First-principles data

| Crystal | System | Method | Remark | Result |
|---|---|---|---|---|
| α-cristobalite SiO2(101) with 4.9 single silanols per nm² | O atom (in ClHO2V; bonded to H and V; accepting an H bond from O, donating an H bond to O) of the adsorbed product of the step O-VOCl2* + H2O → O-VOCl(OH)* + HCl (earlier: VOCl3 binds at O-H and loses Cl as HCl), coverage 0.61 per nm² | r2SCAN ΔSCF on r2SCAN+rVV10 geometries | its lab check passed, but had no case like this; the product may have lower forms | BE(O 1s) relative to E_vac of the surface prior to adsorption (single-line experimental calibration) 537.80 eV; O 1s CLS relative to the substrate component -0.18 eV; O 1s CLS in the initial-state approximation, relative to the substrate peak 0.53 eV; core-hole screening contribution to the O 1s BE shift relative to the substrate signal -0.71 eV |
| clean m-HfO2(-111) | surface O atom (bonded to 2 Hf, and to Si of the adsorbate; 0.1 Å above the adsorbate-free surface's top heavy atom) beside reacted SiMeCl3 (split into CH3Cl2Si (on Hf and O) and Cl (on Hf)), adsorption density 0.76 nm⁻² | r2SCAN ΔSCF on r2SCAN+rVV10 geometries | its lab check passed, but had no case like this; other products may be lower | BE(O 1s) relative to E_vac of the surface prior to adsorption (single-line experimental calibration) 536.90 eV; O 1s CLS relative to the substrate component 1.41 eV; O 1s CLS in the initial-state approximation, relative to the substrate peak 0.70 eV; core-hole screening contribution to the O 1s BE shift relative to the substrate signal 0.71 eV |
| hydroxylated hexagonal La2O3(0001) surface at a coverage of 10.0 OH nm⁻² | surface O atom (bonded to H and 2 La, and to C of the adsorbate; donating an H bond to O; 0.1 Å above the adsorbate-free surface's top heavy atom) beside intact adsorbed HCOOH, adsorption density 0.83 nm⁻² | HSE06 ΔSCF on r2SCAN+rVV10 geometries | its lab check passed, but had no case like this; one of several forms of this termination; the surface is metastable, as it has a lower form; at best metastable, as a reacted form is lower; a bond of the surface opens; a little less sure, as it converged slowly | BE(O 1s) relative to E_vac of the surface prior to adsorption (single-line experimental calibration) 536.16 eV |
| Ge(100)-(2×1):H,OH with one of each on every dimer and all OH along the same edge of the row | O atom (in HO4Ru; bonded to Ru, and to Ge of the surface) of reacted RuO4 (turned into HO4Ru (with H from the slab, on Ge)), adsorption density 0.78 nm⁻² | PBEsol ΔSCF on r2SCAN+rVV10 geometries | its lab check passed, but had no case like this; other products may be lower | BE(O 1s) relative to E_vac of the surface prior to adsorption (single-line experimental calibration) 534.78 eV |
| non-crystalline InGaZnO4 carrying 6.9 OH per nm² of surface | surface O atom (bonded to H and In, and to Al of the adsorbate; level with the adsorbate-free surface's top heavy atom) beside the adsorbed product of the step O-H* + O-AlEt2* → (O)2AlEt* + C2H6 (earlier: AlEt3 monomer binds at O-H and loses Et as C2H6), adsorption density 0.86 nm⁻² | r2SCAN ΔSCF on r2SCAN+rVV10 geometries | its lab check passed, but had no case like this; one small patch, and a learned potential made the glass; the surface is metastable, as it has a lower form; the product may have lower forms | BE(O 1s) relative to E_vac of the surface prior to adsorption (single-line experimental calibration) 536.75 eV; O 1s CLS relative to the substrate component 2.20 eV; O 1s CLS in the initial-state approximation, relative to the substrate peak 0.63 eV; core-hole screening contribution to the O 1s BE shift relative to the substrate signal 1.57 eV |
| hydroxylated wurtzite ZnO(0001) (5.6 bridging OH/nm²) | surface O atom (bonded to 2 H and Zn; donating 2 H bonds to O; 0.7 Å above the adsorbate-free surface's top heavy atom) beside intact adsorbed Mo(CO)6, adsorption density 0.92 nm⁻² | HSE06 ΔSCF on r2SCAN+rVV10 geometries | its lab check passed, but had no case like this; the slab has an unscreened polarization field; the slab's own field lowers the top's lines by roughly 0.2 eV against the substrate's; a bond of the surface opens | BE(O 1s) relative to E_vac of the surface prior to adsorption (single-line experimental calibration) 536.02 eV; O 1s CLS relative to the substrate component 2.90 eV |
| amorphous HfO2 sandwiched between TiN(111) electrodes with 5.2 additional O atoms/nm² | O atom (bonded to 3 Hf at 2.03 to 2.11 Å; 3.6 Å into the amorphous HfO2 from the electrode's outer plane) in a stack | r2SCAN ΔSCF | atoms' shifts narrowly missed their lab check; one small model of the interface; the stack has a lower, rebuilt form; the oxide's binding energies are probably too high | O 1s core-electron binding energy (CEBE) from the Fermi level, with one-line calibration to experiment 531.74 eV |
| non-crystalline Al2O3 carrying 7.2 OH per nm² of surface | O atom (bonded to C and Hf, and to Al of the surface) of intact adsorbed Hf(OiPr)4, adsorption density 0.45 nm⁻² | PBEsol ΔSCF on r2SCAN+rVV10 geometries | its lab check passed, but had no case like this; one small patch, and a learned potential made the glass; the surface is metastable, as it has a lower form | BE(O 1s) relative to E_vac of the surface prior to adsorption (single-line experimental calibration) 536.35 eV; O 1s CLS relative to the substrate component 0.31 eV |
| hydroxylated monoclinic ZrO2(-111), with 4.5 bridging OH per nm² | surface O atom (bonded to 3 Zr, and to Zr of the adsorbate; 1.9 Å below the adsorbate-free surface's top heavy atom) beside the adsorbed product of the step O-H* + (O)2Zr(NMe2)2* → (O)3Zr(NMe2)* + HNMe2 (earlier: Zr(NMe2)4 binds at O-H and loses NMe2 as HNMe2, then the grafted group loses NMe2 as HNMe2 to another O-H), coverage 0.75 per nm² | PBEsol ΔSCF on r2SCAN+rVV10 geometries | its lab check passed, but had no case like this; the product may have lower forms | BE(O 1s) relative to E_vac of the surface prior to adsorption (single-line experimental calibration) 534.28 eV; O 1s CLS relative to the substrate component -0.55 eV |
| bare (0001)-oriented cobalt surface | O atom (in CO; bonded to C; one of 2 alike) of the adsorbed product of the step W(CO)5* → W(CO)4* + CO* (earlier: W(CO)6 dissociates at its bond to CO), adsorption density 1.19 nm⁻² | PBEsol ΔSCF on r2SCAN+rVV10 geometries | its lab check passed, but had no case like this; the product may have lower forms | E_B(O 1s) (E_F = 0, calibrated to one experimental line) 530.82 eV |
| hydroxylated anatase TiO2(001), with 4.7 terminal OH per nm² | surface O atom (bonded to 2 Ti, and to Hf of the adsorbate; 1.4 Å below the adsorbate-free surface's top heavy atom; one of 2 alike) beside intact adsorbed HfF4, coverage 0.78 per nm² | r2SCAN ΔSCF on r2SCAN+rVV10 geometries | its lab check passed, but had no case like this; the real surface's full reconstruction is left out | BE(O 1s) relative to E_vac of the surface prior to adsorption (single-line experimental calibration) 535.50 eV; O 1s CLS relative to the substrate component -0.15 eV; O 1s CLS in the initial-state approximation, relative to the substrate peak -0.51 eV; core-hole screening contribution to the O 1s BE shift relative to the substrate signal 0.36 eV |